First-principles data

| crystal | theory | remark | result |
|---|---|---|---|
| 2L-VS2 | r2SCAN+rVV10 | - | normal stiffness 65.0 GPa/nm; shear stiffness Ks 17.6 GPa/nm; z_min(upper-layer nuclei) − z_max(lower-layer nuclei) 3.15 Å |
| Bi2Se3/WSe2 van der Waals heterostructure | r2SCAN+rVV10 | unreliable, as it has next to no gap | interlayer binding energy 15.3 meV/Å^2; interlayer separation 3.45 Å |
| Mg2Si(111) grown on trigonal La2O3(0001) | r2SCAN+rVV10 | - | work of interfacial separation 0.964 J m-2; minimum interfacial distance 2.01 Å; interfacial dipole shift 0.564 eV |
| Fm-3m Au(111) on R-3m RbLaS2(0001) | r2SCAN+rVV10 | this method failed a lab check: work of separation | work of interfacial separation 0.349 J m-2 |